Simulation summary

[MS2] CoBr2, sheet: largest single-site spin moment (m_max) = 2.510 μB
[PBE0] InGaSSe (space group R3m), sheet, 3 layers: calculated band gap = 2.2 eV
[HSEsol] cubic HgTe (space group F-43m), (110) face, 6.9 Å film: calculated band gap = 1.4 eV [measured: bulk HgTe (F-43m): band gap = 0.0 eV (300 K)]
[LDA] Sn4S6TeSe (space group Pm): average DOS within approximately ±0.4 eV of the Fermi level = 0.135 states/eV per atom, excess enthalpy over a mechanical mixture of Pmc21 Sn2S3Se and Pmc21 Sn2S3Te = 0.864 meV atom⁻¹
[r2SCAN] NbWO4, (100) film, about 11 Å thick ({110} on the underlying tetragonal axes), with S for the outermost O: average DOS within approximately ±0.2 eV of the Fermi level = 0.501 states/eV per atom
[HSE06] tetragonal ZrO2, (101) face, 14.7 Å film: calculated smallest direct gap = 5.405 eV [measured: ZrO2 (tetragonal, P42/nmc): smallest direct gap = 5.87 eV (film, nanostructure, 5 nm layers in Al2O3 nanolaminate, Al2O3 absorption subtracted, optical transmission and reflection)]
[r2SCAN+rVV10] SnPtS2Se2 (space group P2/m), sheet, 1 layer: E_vac − E_CBM = 4.8 eV
[PBEsol] MnFePdNi (space group Pmm2): total magnetic moment per atom = 1.8 Bohr magnetons per atom
[PBEsol] Co2Ni3 (space group Immm), (001) face, 6.1 Å film: average DOS within approximately ±0.2 eV of the Fermi level = 1.083 states/eV per atom, DOS spin polarization near EF = -72.40 %, largest single-site spin moment (m_max) = 1.887 μB
[r2SCAN] Ga5Al2Sb7 (space group Imm2), neutral Li interstitial, 28-atom cell, from the pure elements: energy of formation = 0.2 eV
[PBE] BiFe2AlO6 (space group R3): unit cell dimension a = 5.255 Å, c lattice constant = 14.14 Å
[r2SCAN+D3(BJ)] ZrSn2S6 (space group C2/m), sheet, 2 layers: cleavage energy = 0.3 J/m2
[PBEsol] Y2ScGaN4 (space group Cm), (010) face, 8.1 Å film: surface energy per unit area = 2.2 J/m2
[SevenNet-l3i5+D3(BJ) (machine-learned potential)] MgTiO3 (space group C2/m), (001) face, 6.4 Å film: surface energy per unit area = 0.9 J/m2
[rSCAN] LuLaTe6, selenium atom occupying a tellurium lattice site (next to 1 La and 4 Lu) in a sheet, under +2.4% of biaxial strain in its plane, 16.7% Se (remark: doubtful): average DOS within approximately ±0.4 eV of the Fermi level = 0.242 states/eV per atom
[PBEsol] In, (001) film, about 13 Å thick, with Pd for the outermost In: work function = 4.1 eV
[PET-OMat-S (machine-learned potential)] Cs3GaCl6 (space group Fm-3m): formation energy = -1.8 eV per atom
[HSE06@PBE] zinc-blende ZnSe (space group F-43m): calculated band gap = 2.4 eV [measured: band gap = 2.7 eV (bulk)]
[MACE-MPA-0 (machine-learned potential)] YLu3Hf8Zr4 (space group P-6m2): bulk modulus = 78 GPa
[PBEsol] ZrTi3Te4P2, neutral Ti vacancy (site 3 of 3) in a sheet, 20-atom cell: thickness excluding van der Waals radii = 6.643 Å, mean outward displacement of first-shell atoms from the defect site = 0.069 Å, largest host-atom relaxation distance = 0.648 Å
[PBEsol] TiTaCoAl3 (space group Amm2), (010) surface, 3.8 Å film: mean nearest-neighbor separation = 2.478 Å, film thickness (nucleus to nucleus) = 2.696 Å, minimum interatomic distance = 2.304 Å
[PBEsol] Y2O2Se (space group I4/mmm): low-frequency dielectric constant = 32
[PBE+D3(BJ)] PtTe2 (space group C2/m): unit cell dimension a = 7.015 Å, b-axis length = 4.051 Å, c lattice constant = 5.090 Å, ρ_calc = 10.34 g/cc, mean nearest-neighbor separation = 2.705 Å, average distance from Pt to its 6 nearest neighbors = 2.705 Å [measured: PtTe2 (CdI2 type, P-3m1): density = 9.8 g/cm³ (single crystal, slightly Pt-deficient, trace S, hydrostatic weighing)]
[PBEsol] Si2CGe (space group P-4m2): average DOS within approximately ±0.4 eV of the Fermi level = 0.139 states/eV per atom
[mBJ] Cd4SSeTe2 (space group R3m), neutral selenium vacancy, 32-atom cell: calculated largest gap near EF = 1.139 eV, calculated gap between the highest occupied and lowest unoccupied levels = 1.139 eV
[PET-OMat-S (machine-learned potential)] WGeSi (space group I4mm), neutral boron at an interstitial site, 27-atom cell, from the pure elements: energy of formation = 2.8 eV
[PBEsol] W3SeS5, sheet (remark: doubtful): E_vac − E_CBM = 3.6 eV
[PBEsol] cristobalite-type BPO4 (space group I-4), tin atom occupying a phosphorus lattice site, 1 in 5: total spin moment per cell = 1 μB, largest single-site spin moment (m_max) = 0.099 μB
[r2SCAN] α-MoB2 (space group P6/mmm): unit cell dimension a = 3.020 Å, c lattice constant = 3.327 Å [measured: a = 3.05, c = 3.11 Å (C32)]
[LDA] CaPd2As2, (100) film, about 9 Å thick (on the ordered crystal's own axes), with Ge for the outermost As (remark: doubtful): average DOS within approximately ±0.2 eV of the Fermi level = 0.545 states/eV per atom
[PW91] WTeO6 (space group R-3), niobium atom occupying a tungsten lattice site, under +1% of biaxial strain in the (0001) plane (on the ordered crystal's own axes), 1 in 4 (remark: doubtful: it includes the strain energy of another functional's geometry): substitutional energy = 0.2 eV
[PBE] rock-salt TiN (space group Fm-3m), chlorine atom occupying a nitrogen lattice site, 1 in 16: average DOS within approximately ±0.4 eV of the Fermi level = 0.425 states/eV per atom